{"compound": "Lu₂TiO₅ (001)", "space_group": "No. 63", "system": "15.4 Å slab", "method": "hybrid DFT (HSE06)", "mean distance to the nearest neighbour [Å]": 1.999, "distance between the film's outermost nuclei [Å]": 13.77, "shortest distance between two atoms [Å]": 1.772}